Calculated properties

* low-density non-crystalline InGaZnO4 (mass density 4.75 g/cm³), O atom (neighbours Ga at 1.91 Å (which has 3 O), Zn at 2.09 Å (3 O), In at 2.17 Å (5 O), In at 2.44 Å (6 O); 2.62 Å from the defect) at an O vacancy holding one H (charge 0; as H on metal; the missing O was bonded to 2 Ga and 1 Zn; nearest metals Zn at 1.7 Å, Ga at 1.7 Å, Ga at 2.7 Å, Ga at 3.6 Å and In at 3.8 Å): r2SCAN (remark: a learned potential made the glass; it may ionize in a larger cell; this form is never the stable one in HSE06) atomic s spin population ρ_s in the PAW sphere 0.009 electrons, p-orbital spin population in the atom's PAW sphere 0.056 electrons